[RPBE//r²SCAN+rVV10] low-cristobalite SiO2(101) carrying 4.9 single (Q³) SiOH groups per 100 Å², reaction O-Ti(OEt)3* + H2O → O-Ti(OH)(OEt)2* + EtOH (co-reactant's ligand exchange; following O-H* + Ti(OEt)4 → O-Ti(OEt)3* + EtOH; the grafted Ti is bonded to one O of the surface), 1.63 nm² surface cell (remark: r2SCAN+rVV10 missed its lab check on barriers): E(TS) − E(adsorbed reactants) = 0.51 eV, energy of the transition state with respect to the infinitely separated reactants = 0.22 eV, activation barrier for the reverse reaction, starting from the adsorbed products = 0.30 eV, effective activation barrier E_eff (maximum height of any state above any preceding state, desorption included) = 0.51 eV